compound	system	method	remark	result
thermal Pt ALD recipe on Pt(111) with Pt(CH3)2(cycloocta-1,5-diene) dosed first and N2H4 second	doses: 10 Pa for 2 s then 100 Pa for 10 s, with 5 s purges, cod: 1,5-cyclooctadiene	a mean-field microkinetic model on RPBE//rev-vdW-DF2 (worse than guessing on published processes)	this model missed its lab check; the precursor already loosens a ligand as it lands; the model has no sink for the precursor's carbon, so any that stays limits growth; no growth of Pt; that may be false, as this functional puts deposition too far uphill	net growth per cycle (GPC) of Pt at 100 °C 0.00 atoms/nm²; net growth per cycle (GPC) of Pt at 200 °C 0.00 atoms/nm²; net growth per cycle (GPC) of Pt at 300 °C 0.00 atoms/nm²; net growth per cycle (GPC) of Pt at 400 °C 0.00 atoms/nm²
thermal ALD of PtSi on Si-terminated PtSi(011) (axes b < a < c) from Pt(MeCp)(CH3)3, then SiHCl3, then H2	doses: 10 Pa for 2 s then 100 Pa for 10 s then 100 Pa for 10 s, with 5 s purges	a mean-field microkinetic model on r2SCAN+rVV10//rev-vdW-DF2 (worse than guessing on published processes)	this model missed its lab check; growth from the precursor alone may be false; the model has no sink for the precursor's carbon, so any that stays limits growth; saturation is unsure, as dense layers rebuild the surface; no growth of PtSi, with solid C favoured; that may be false, as this functional puts deposition too far uphill	net growth per cycle (GPC) of Pt at 300 °C 0.00 atoms/nm²; net growth per cycle (GPC) of Si at 300 °C 0.00 atoms/nm²